DFT results

L12 NiPt3 [Pm-3m] by DFT (PBEsol) (remark: doubtful) => magnetic moment per atom 0.32 Bohr magnetons per atom
ordered In₂Si₀.₅Ge₀.₅STe₂ [Amm2, orthorhombic] by r2SCAN meta-GGA => mean density of states in a window of roughly ±0.4 eV centred on EF 0.386 states/eV per atom